Computed values

With r2SCAN+U and HSE06, we obtain for AgCuCrF6 (space group C2/c) a highest polar longitudinal frequency of 619 cm-1. With r2SCAN and r2SCAN+rVV10, we obtain for Ca3TeSe2 (space group P-3m1) a highest polar longitudinal frequency of 254 cm-1. Calculations on Nb2O5 (space group P21/m) with r2SCAN and r2SCAN+rVV10 yield a highest polar longitudinal frequency of 1025 cm-1. Calculations on monoclinic Ba2BiTaO6 with r²SCAN yield a highest polar longitudinal frequency of 642 cm-1. Calculations on CuGaGeS4 (space group I-4) with r²SCAN yield a highest polar longitudinal frequency of 407 cm-1. With r²SCAN, we obtain for orthorhombic Ag2SO4 (space group Fddd) a highest polar longitudinal frequency of 1122 cm-1. Calculations on HfZr2S6 (space group C2/m) with r2SCAN and r2SCAN+rVV10 yield a highest polar longitudinal frequency of 345 cm-1. Calculations on LiHF2 (space group R-3m) with r²SCAN yield a highest polar longitudinal frequency of 2314 cm-1.